Simulation summary

When DyRhSn in P-62m, #189 is calculated with r²SCAN, the mean atoms-in-molecules (AIM) charge on Dy is 1.55 e, the mean atoms-in-molecules (AIM) charge on Rh is -1.35 e and the mean atoms-in-molecules (AIM) charge on Sn is -0.20 e.
When Y10Bi3Sb3 in P-62m, #189 is calculated with r2SCAN+rVV10, the mean atoms-in-molecules (AIM) charge on Y is 1.25 e, the mean atoms-in-molecules (AIM) charge on Bi is -2.02 e and the mean atoms-in-molecules (AIM) charge on Sb is -2.14 e.
We ran r²SCAN on Hf2Ru3In in P4/mmm, #123 and found that its mean atoms-in-molecules (AIM) charge on Hf is 1.60 e, its mean atoms-in-molecules (AIM) charge on Ru is -1.22 e and its mean atoms-in-molecules (AIM) charge on In is 0.47 e.
When SrPuIrO6 in P-31c is calculated with r2SCAN+U, the mean atoms-in-molecules (AIM) charge on Sr is 1.70 e, the mean atoms-in-molecules (AIM) charge on Pu is 2.56 e, the mean atoms-in-molecules (AIM) charge on Ir is 2.06 e and the mean atoms-in-molecules (AIM) charge on O is -1.05 e.